At the PBEsol level, MgAg2SiTe4 (space group #121) shows a lowest optical phonon at the zone centre (negative if imaginary) of 29.90 cm⁻¹. According to PBEsol, BaAsF (space group Cmcm) has a lowest optical phonon at the zone centre (negative if imaginary) of 79.24 cm⁻¹.